Task: estimate the HSE06 hybrid DFT result for N on O's site near the interface of amorphous HfO2 on amorphous InGaZn4O7 (2.9 Å into the amorphous InGaZn4O7 from interface 2, at a site bonded to 1 Ga + 3 Zn) (remark: one site in one model; its depth differs with its charge; this method missed its lab check).
Answer: isotropic N-14 hyperfine coupling of the atom with the most spin (charge state +4) 48.3 MHz

Q: What does HSE06 hybrid DFT give for migration of the Be interstitial in cubic Sc2O3 (Ia-3) (path: the lowest for long-range travel, charge +2) (remark: not checked against measurements)?
A: The migration barrier is 1.77 eV, the migration volume (positive if pressure raises the barrier) is -5.2 Å³, the slope of the migration barrier with tensile biaxial strain in the (001) plane (minimum over orientations) is -6 meV/%, the slope of the migration barrier with tensile biaxial strain in the (001) plane (maximum over orientations) is 115 meV/%, the slope of the migration barrier with tensile strain under uniaxial stress along [110] (minimum over orientations) is -14 meV/% and the slope of the migration barrier with tensile strain under uniaxial stress along [110] (maximum over orientations) is 101 meV/%.

Task: estimate the harmonic transition-state theory on optB88-vdW//rev-vdW-DF2 result for fluorine-assisted abstraction H2O* + F* → HF* + OH* on Rh(111) precovered with 11.9 F per nm² (simulation cell of 1.01 nm² in the surface plane) (remark: the same calculation in rev-vdW-DF2 missed its lab check on clean surfaces' barriers; the barrier may be too low, as DFT didn't follow the whole path).
Answer: log10 of the forward rate constant in s⁻¹ (200 °C, per site at unit coverages) 4.9, log10 of the forward rate constant in s⁻¹ (300 °C, per site at unit coverages) 6.3 and log10 of the forward rate constant in s⁻¹ (400 °C, per site at unit coverages) 7.3

Task: estimate the r2SCAN meta-GGA result for nickel substituted for titanium at the (131) twin boundary in C54-structured TiSi2 (Ti-site substitution at a distance of 2.6 Å from the boundary plane, 0.73 nm² per solute atom, lattice parameters ordered a < b < c) (remark: not checked against measurements).
Answer: segregation energy from a substitutional site in bulk TiSi2 (negative if bound) 0.14 eV

Task: estimate the rev-vdW-DF2 result for the dissociation of Al(Me-amd)Cl* into AlCl* and Me-amd* on Al/Ru-terminated RuAl(110) (Me-amd: N,N'-dimethylacetamidinate).
Answer: Al-N distance in the transition state (breaking bond) 2.47 Å, magnitude of the transition state's imaginary frequency (rigid slab) 104 cm-1, net Bader charge on the adsorbate in the transition state 0.17 e and zero-point correction to the forward barrier -0.02 eV

Task: estimate the RPBE result for SrF2 (Fm-3m) (fluorite structure, uniaxial tension along [111], all other stress components relaxed).
Answer: true tensile stress (at 15% tensile strain) 3.65 GPa and true tensile stress (at 17.5% tensile strain) 3.43 GPa

Q: What does rev-vdW-DF2//r2SCAN+rVV10 give for the reaction O-Si(SiCl3)Cl2* + H2O → O-SiCl2(OH)* + SiHCl3 (co-reactant's ligand exchange; following O-H* + Si2Cl6 → O-Si(SiCl3)Cl2* + HCl; the grafted Si is bonded to one O of the surface; SiCl3 = trichlorosilyl) on α-cristobalite SiO2(101) at a hydroxyl coverage of 4.9 nm⁻² (one OH per silanol Si) (periodic cell with a 1.63 nm² cross section) (remark: r2SCAN+rVV10 missed its lab check on barriers; a higher saddle may lie on the way; other bonds change too)?
A: The activation barrier (from the adsorbed state) is 1.69 eV, the transition-state energy (relative to the separated reactants) is 1.05 eV and the reverse barrier (from the adsorbed products) is 2.24 eV.

Q: What does r2SCAN on r2SCAN+rVV10 geometries give for an unsupported (100) nanosheet comprising 6 cationic layers of orthorhombic Pca21-ZrO2 (polar axis [001], bare (1×2) slab, 1 Be on Zr sites and 1 oxygen vacancy per 51 Å², dopants in the 2nd cation layer) (remark: not checked against measurements)?
A: The solution energy (taking up wurtzite BeO and giving off monoclinic ZrO2) is 1.527 eV per Be and the change on doping in the vacuum-level step (face near the dopants minus far face) is 0.25 eV.

Q: What does r2SCAN+rVV10 give for an F atom (bonded to Si of the surface) of reacted WF6 (split into F5W (on Ge and Si) and F (on Si)) on adsorbate-free (100) surface of Si0.5Ge0.5 with p(2×2)-ordered tilted dimers (adsorbed at a surface density of 0.82 × 10¹⁴ per cm²) (remark: one random arrangement of the alloy; other products may be lower)?
A: The bond length F-Si (to the surface) is 1.61 Å and the height above the adsorbate-free surface's top heavy atom is 1.0 Å.

Task: estimate the r2SCAN meta-GGA result for a Si–Zn defect pair (Si(Ga)–Zn(Ga)) in CuAu-I ordered In0.5Ga0.5As (P-4m2) (alloy with ordered site occupancies, energetically preferred defect structure taken separately for each charge) (remark: not checked against measurements).
Answer: relaxation volume (charge 0) -4.8 Å³, slope of the formation energy with tensile biaxial strain in the (001) plane (charge 0) 16 meV/%, slope of the formation energy with tensile strain under uniaxial stress along [100] of the tetragonal cell (charge 0, minimum over orientations) 7 meV/% and slope of the formation energy with tensile strain under uniaxial stress along [100] of the tetragonal cell (charge 0, maximum over orientations) 9 meV/%

Task: estimate the optB86b-vdW on r2SCAN geometries result for solute Fe atoms in ZrN (Fm-3m) (element-rich limits at μ_i = μ_i(pure element) or where a vacancy formation energy reaches zero, other compounds neglected) (remark: not checked against measurements).
Answer: equilibrium activation energy of diffusion as an interstitial, from its most stable site (Zr-rich) 3.92 eV and equilibrium activation energy of diffusion as an interstitial, from its most stable site (N-rich) 5.72 eV

Task: estimate the PBE0-D3(BJ)//ωB97X-D3(BJ) result for gaseous CuCl(NMe3) (name: chloro(trimethylamine)copper) (remark: not checked against measurements; the ion is at best metastable; a dipole-bound anion wouldn't show in this basis).
Answer: adiabatic electron affinity (the anion is in loosely held pieces) -0.26 eV

Task: estimate the TASK result for O-deficient site (V_O) with added N close to the a-HfO2/a-InGa3Zn2O8 interface (a-InGa3Zn2O8 side of interface 1, d = 1.4 Å) (remark: one site in one model; a metastable level in HSE06; the glass itself may hold the carrier; includes a wider rearrangement of the stack; the same calculation in HSE06 missed its lab check).
Answer: transition level above valence band of amorphous InGa3Zn2O8 (+1/0) 2.18 eV

Task: estimate the DD-r2SCAN result for a Mn–Sn defect pair (Mn(Ga)–Sn(Ga)) in wurtzite GaN (most stable configuration of each charge state) (remark: the pair may not be bound; not checked against measurements).
Answer: transition level above valence band (+2/+1) 0.64 eV, pressure coefficient of the transition level's height above the valence band (+2/+1) 5 meV/GPa and pressure coefficient of the transition level's depth below the conduction band (+2/+1) 32 meV/GPa

Q: What does HSE06 hybrid DFT give for P on O's site in beta-Ga2O3 (C2/m) (on the O site with 3 Ga neighbours at a mean 1.91 Å, net spin 0 μB at charge +1 and 1 μB at charge 0, in a metastable form at charge +1) (remark: a lower electronic state was found; one charge is never the lowest (negative U); one vibration describes it poorly; from an extrapolated curve; such values missed their lab check)?
A: The Huang Rhys factor (charge 0, from the geometry of charge +1) is 49.

Q: What does r2SCAN on HSE06 geometries give for an O–Sn defect pair (O(C)–Sn(C)) in cubic diamond (C) (charge -1, spin 1/2, about C1 symmetry, nucleus: C with 4 C at 1.48 to 1.56 Å, 1.48 Å from the atom with the most spin)?
A: The net spin on the atom (in its Voronoi cell) is -0.001 electrons.